Simulation summary

## amorphous SiOCN with 11% H (modelled as Si40O40N18C10H14), one NO molecule, at one cell's lowest site, centred 2.84 Å from the nearest atom of the undisturbed glass, closest contact O to H 2.57 Å
r2SCAN+rVV10 results
remark: not checked against measurements; the glass is a bond-switching model; the search can miss sites where the gas takes an electron or reacts
gas insertion energy E_ins (w.r.t. the free gas, negative for binding): -0.36 eV
zero-point vibrational energy (ZPVE) correction to the solution energy: 0.02 eV

## extra rubidium atom in fluorosilicate glass (SiOF) with F content of 7%, charge +1, Fermi level at mid-gap, mean over cells' lowest sites
r2SCAN+rVV10 on r2SCAN geometries results
remark: not checked against measurements; the glass is a bond-switching model
solution energy referenced to bulk Rb: -2.88 eV
incorporation energy relative to an isolated Rb atom: -3.71 eV

## hexagonal rhenium (P6₃/mmc), Ru on a lattice site (Ru_Re)
optB86b-vdW on r2SCAN geometries results
remark: not checked against measurements
solution energy of Ru relative to bulk Ru: -0.20 eV

## densified amorphous SiO2, one N2 molecule, at one cell's lowest site, centred 2.47 Å from the nearest atom of the undisturbed glass, closest contact N to O 2.67 Å
r2SCAN on r2SCAN+rVV10 geometries results
remark: not checked against measurements; the glass is a bond-switching model
gas insertion energy E_ins (w.r.t. the free gas, negative for binding): 0.57 eV

## amorphous SiC:H dielectric whose H atomic fraction is 42% (represented by Si₄₀C₄₄H₆₀), one H2O molecule, at one cell's lowest site, centred 2.94 Å from the nearest atom of the undisturbed glass, closest contact H to H 2.05 Å
rev-vdW-DF2 on r2SCAN+rVV10 geometries results
remark: not checked against measurements; the glass is a bond-switching model
gas insertion energy E_ins (w.r.t. the free gas, negative for binding): -0.47 eV

## hexagonal tantalum(III) nitride (P-6m2), H interstitial (Hᵢ), most stable site, H next to 3 Ta and 6 N, H taken from H2 gas
r2SCAN+rVV10 on rescaled r2SCAN geometries results
remark: not checked against measurements
E_sol (no ZPE): 0.89 eV
solution energy with zero-point vibrational energy (ZPVE) evaluated at the r2SCAN level: 1.06 eV

## cubic zirconium(III) nitride (Fm-3m), F interstitial (Fᵢ), most stable site, F next to 4 Zr and 4 N, F taken from HF with release of H2
PBEsol on rescaled r2SCAN geometries results
remark: not checked against measurements
E_sol (no ZPE): 3.07 eV
solution energy with zero-point vibrational energy (ZPVE) evaluated at the r2SCAN level: 3.06 eV

## cubic titanium(III) nitride (Fm-3m), Co replacing N (Co_N), rich limits set by the pure elements or spontaneous vacancies, ignoring other compounds
r2SCAN meta-GGA results
remark: not checked against measurements
Co impurity formation energy in the Ti-rich limit, referenced to bulk Co: 3.14 eV
Co impurity formation energy in the N-rich limit, referenced to bulk Co: 5.36 eV

## amorphous Al2SiO5, one triplet O2 molecule, at one cell's lowest site, centred 2.38 Å from the nearest atom of the undisturbed glass, closest contact O to Al 2.54 Å
PBE0-D3(BJ) on r2SCAN+rVV10 geometries results
remark: not checked against measurements; a learned potential made the glass; bonds of the glass change; the search can miss sites where the gas takes an electron or reacts; counted from a lower form of the glass
gas insertion energy E_ins (w.r.t. the free gas, negative for binding): 0.53 eV

## orthorhombic nickel monosilicide (Pnma), Pd interstitial (Pdᵢ)
optB86b-vdW on r2SCAN geometries results
remark: not checked against measurements; it pushes an atom of Ni off its site
solution energy of Pd relative to bulk Pd: 0.73 eV

## a-SiCN:H with 21 at.% H (modeled as Si₄₆N₃₂C₂₆H₂₈), one triplet O2 molecule, at one cell's lowest site, centred 2.18 Å from the nearest atom of the undisturbed glass, closest contact O to H 2.04 Å
rev-vdW-DF2 on r2SCAN+rVV10 geometries results
remark: not checked against measurements; the glass is a bond-switching model; the search can miss sites where the gas takes an electron or reacts; for the intact gas, which may also react with the glass; the gas is partly an ion, which semilocal DFT favours; some of the gas's spin passes to the glass; another electronic state may be lower
gas insertion energy E_ins (w.r.t. the free gas, negative for binding): -0.73 eV

## an extra Ru atom in amorphous Mo2C, relaxed from the largest voids, mean over sites
RPBE on r2SCAN geometries results
remark: not checked against measurements; a learned potential made the glass
solution energy referenced to bulk Ru: 0.88 eV

## Mo2N (I41/amd), Ni on N's site
optB86b-vdW on r2SCAN geometries results
remark: not checked against measurements; the host's order may not be its lowest; the perfect host can distort, which makes this less sure
dissolution energy of Ni with bulk Ni and N₂ as reference states: 3.95 eV

## hydrogenated amorphous silicon carbonitride (SiCN:H) with 39% H (modelled as Si36N22C28H54), one He atom, at one cell's lowest site, centred 2.82 Å from the nearest atom of the undisturbed glass, closest contact He to H 2.82 Å
r2SCAN on r2SCAN+rVV10 geometries results
remark: not checked against measurements; the glass is a bond-switching model
gas insertion energy E_ins (w.r.t. the free gas, negative for binding): 0.00 eV

## MoN (Pnma), Cu on Mo's site
PBEsol on r2SCAN geometries results
remark: not checked against measurements; the perfect host can distort, which makes this less sure
solution energy of Cu relative to bulk Cu and bulk Mo: 2.08 eV

## W2C (P-31m), Ru on C's site, the lowest of the inequivalent sites
optB86b-vdW on r2SCAN geometries results
remark: not checked against measurements
E_sol(Ru), μ_Ru = E_bulk(Ru), μC = E(diamond): 4.52 eV

## tetragonal copper dialuminide (I4/mcm), Mg replacing Al (Mg_Al)
r2SCAN meta-GGA results
remark: not checked against measurements
solution energy of Mg relative to bulk Mg and bulk Al: 0.15 eV

## added Ru atom in a-Al₃O₃N, charge -1, Fermi level at mid-gap, mean over cells' lowest sites
HSE06 on r2SCAN geometries results
remark: not checked against measurements; a learned potential made the glass
incorporation energy relative to an isolated Ru atom: 0.00 eV

## H₁₂Si₁₀₈ model of a-Si:H with 10% H, one H2 molecule, at one cell's lowest site, centred 2.32 Å from the nearest atom of the undisturbed glass, closest contact H to H 2.17 Å
rev-vdW-DF2 on r2SCAN+rVV10 geometries results
remark: not checked against measurements; a learned potential made the glass
gas insertion energy E_ins (w.r.t. the free gas, negative for binding): -0.07 eV

## added Ge atom in a-Ru₅₀Ta₅₀, relaxed from the largest voids, mean over sites
RPBE on r2SCAN geometries results
remark: not checked against measurements; a learned potential made the glass
solution energy referenced to bulk Ge: -0.30 eV
solution energy at the saddle point of the lowest-barrier hop, relative to bulk Ge: 0.90 eV

## cubic scandium trialuminide (Pm-3m), F interstitial (Fᵢ), most stable site, F taken from HF with release of H2
r2SCAN+rVV10 on rescaled r2SCAN geometries results
remark: not checked against measurements
E_sol (no ZPE): 0.66 eV
solution energy with zero-point vibrational energy (ZPVE) evaluated at the r2SCAN level: 0.59 eV

## cubic cobalt monosilicide (P2₁3), O interstitial (Oᵢ), most stable site, O next to 2 Si and 2 Co, O taken from H2O with release of H2
r2SCAN meta-GGA results
remark: not checked against measurements
E_sol (no ZPE): 3.71 eV
ZPE-corrected solution energy: 3.52 eV

## silicon oxycarbide (amorphous, 9 at% C, 0 at% H, model formula Si₄₂C₁₀O₆₄), one Xe atom, at one cell's lowest site, centred 3.45 Å from the nearest atom of the undisturbed glass, closest contact Xe to O 3.46 Å
rev-vdW-DF2 on r2SCAN+rVV10 geometries results
remark: not checked against measurements; the glass is a bond-switching model
gas insertion energy E_ins (w.r.t. the free gas, negative for binding): -0.40 eV

## tetragonal titanium trialuminide (I4/mmm), W replacing Al (W_Al), the lowest of the inequivalent sites, rich limits set by the pure elements or spontaneous vacancies, ignoring other compounds
RPBE on r2SCAN geometries results
remark: not checked against measurements
W impurity formation energy in the Ti-rich limit, referenced to bulk W: 0.70 eV
W impurity formation energy in the Al-rich limit, referenced to bulk W: 1.22 eV

## tetragonal Ta₄N₅ (I4/m), Cu replacing N (Cu_N), the lowest of the inequivalent sites, rich limits set by the pure elements or spontaneous vacancies, ignoring other compounds
optB86b-vdW on r2SCAN geometries results
remark: not checked against measurements
Cu impurity formation energy in the Ta-rich limit, referenced to bulk Cu: 1.48 eV
Cu impurity formation energy in the N-rich limit, referenced to bulk Cu: 3.52 eV

## organosilicate glass (SiCOH) with two methyl groups to three Si (modelled as Si27C18O45H54), one CH4 molecule, at one cell's lowest site, centred 3.05 Å from the nearest atom of the undisturbed glass, closest contact H to H 2.53 Å
PBE0-D3(BJ) on r2SCAN+rVV10 geometries results
remark: not checked against measurements; the glass is a bond-switching model
gas insertion energy E_ins (w.r.t. the free gas, negative for binding): -0.27 eV

## hexagonal titanium diboride (P6/mmm), Si replacing B (Si_B)
RPBE on r2SCAN geometries results
remark: not checked against measurements; may not be converged with the cell's size
solution energy of Si relative to bulk Si and bulk B: 3.02 eV

## an extra Cu atom in amorphous CaMgSi2O6, charge -1, Fermi level at mid-gap, mean over cells' lowest sites
HSE06 on r2SCAN geometries results
remark: not checked against measurements; a learned potential made the glass
incorporation energy relative to an isolated Cu atom: 0.66 eV

## added Cu atom in a-Ni₅₅W₄₅, relaxed from the largest voids, mean over sites
r2SCAN meta-GGA results
remark: not checked against measurements; a learned potential made the glass
solution energy referenced to bulk Cu: 0.36 eV
solution energy at the saddle point of the lowest-barrier hop, relative to bulk Cu: 2.15 eV

## borophosphosilicate glass with three B and two P to 14 Si (modelled as Si28B6P4O75), one He atom, at one cell's lowest site, centred 3.08 Å from the nearest atom of the undisturbed glass, closest contact He to O 3.08 Å
r2SCAN+rVV10 results
remark: not checked against measurements; the glass is a bond-switching model
gas insertion energy E_ins (w.r.t. the free gas, negative for binding): -0.06 eV
zero-point vibrational energy (ZPVE) correction to the solution energy: 0.02 eV

## tetragonal tungsten silicide (I4/mmm), Sn interstitial (Snᵢ)
r2SCAN meta-GGA results
remark: not checked against measurements; may not be converged with the cell's size; a lower, disordered structure isn't counted; it pushes an atom of Si off its site
solution energy of Sn relative to bulk Sn: 8.68 eV

## organosilicate glass (SiCOH) with one methyl group to three Si (modelled as Si30C10O55H30), one CO2 molecule, at one cell's lowest site, centred 3.04 Å from the nearest atom of the undisturbed glass, closest contact O to H 2.82 Å
PBE0-D3(BJ) on r2SCAN+rVV10 geometries results
remark: not checked against measurements; the glass is a bond-switching model
gas insertion energy E_ins (w.r.t. the free gas, negative for binding): -0.41 eV